Simulation summary

DFT-PBEsol run on CsCl-type MgY, initial space group: Pmma finished: compression modulus = 43 GPa [measured: bulk modulus = 42 GPa (Voigt average from measured stiffnesses)]
Stillinger-Weber (force field) run on Cd1 Hg2 S1 Te2 in Imm2, #44 finished: compression modulus = 47 GPa